Within r²SCAN, ZrCoH<sub>3</sub> (zirconium cobalt hydride) (Cmcm) is found to have a largest atom-resolved magnetic moment of 1.17 μB, a magnetization of 0.00 T, a magnitude of the spin polarisation P at the Fermi energy of 0.00 % and a FM stabilisation energy against the most favourable competing order of -58 meV per magnetic atom.